formula & symmetry & theory & result \\
\hline
BeCdSn2P4 & #82 & AMSET without the carriers' screening of phonons (r2SCAN's bands fitted to HSE06's, with spin-orbit coupling) & Fröhlich scattering fraction for holes in the impurity-free crystal at 600 K 92 %; thermoelectric power factor (PF) anisotropy ratio, best/worst axis, with hole doping optimized for the best axis (AMSET, T = 600 K) 1.1; maximum p-type power factor along the best axis at 600 K from AMSET 38.8 μW/(cm K²); p-type conductivity at p = 10¹⁹ cm⁻³ and 600 K (AMSET) 92 S/cm; hole drift mobility μ computed using AMSET at a carrier density of 10¹⁹ cm⁻³ and 600 K 57 cm²/Vs \\
TaV2C & #63 & r2SCAN meta-GGA & highest Γ-point phonon frequency without LO–TO splitting 570 cm⁻¹ \\
HgTl2O & R3m & HSE06 hybrid DFT & calculated band-gap energy 0.96 eV \\
Sr4Ta2O9 & #165 & HSE06 hybrid DFT & average volume per atom 15.3 Å3/atom \\
Sc3AlC4 & #71 & r2SCAN meta-GGA & E_form -0.57 eV atom⁻¹ \\
half-Heusler ThPtSn & - & HSE06 hybrid DFT & m*_DOS,h (HSE06) 1.22 m_e; p-type Fermi surface complexity factor calculated with the HSE06 hybrid functional 4.0; minimum effective mass of holes over all directions at the HSE06 level 0.49 m_e; HSE06 hole effective mass along the heaviest direction 0.49 m_e; min[E_VB1(k) − E_VB2(k)] for the top two valence bands near the VBM (HSE06) 0.00 eV; assured hole Fermi surface complexity factor (HSE06) 1.9 \\
Mn6Ru2H & I4/mmm & r2SCAN meta-GGA & E_form -0.10 eV atom⁻¹ \\
CuMgInTe3 & #8 & Meep, on r2SCAN with the gap of HSE06 & WGP extinction ratio at 248 nm 41.6 dB; wire-grid polarizer transmittance at 248 nm 42 % \\